Calculated properties

RPBE run on Co (cobalt) (P63/mmc, hexagonal), C_i diffusion, ferromagnetic, highest transition state on the 3D diffusion path, C with 4 Co neighbors finished: energy ħω of the lower of the two C modes transverse to the diffusion path (frozen lattice) = 66 meV, energy ħω of the higher of the two C modes transverse to the diffusion path (frozen lattice) = 98 meV
r2SCAN run on Ag (silver) (Fm-3m, cubic), C bound to a monovacancy, carbon with 6 Ag in its first coordination shell finished: lowest of the three local vibrational mode energies of C (host atoms fixed) = 52 meV, second-lowest of the three local vibrational mode energies of C (host atoms fixed) = 52 meV, energy of the highest of the three local vibrational modes of C in a frozen host lattice = 53 meV